{"formula": "ordered Mg0.75Zn0.25S0.75Se0.25", "sg": "Pmm2, no. 25", "case": "(001) in-plane biaxial strain of -3%, no out-of-plane cell relaxation", "xc": "HSE06@PBE", "calculated band gap [eV]": 3.84}
{"formula": "6H-silicon carbide", "sg": "P6_3mc, no. 186", "case": "+1.2% isotropic strain within the (11-20) plane", "measured": "unstrained SiC (6H, P63mc): band gap 3.0 eV (indirect)", "xc": "HSE06@PBE", "calculated band gap [eV]": 2.83}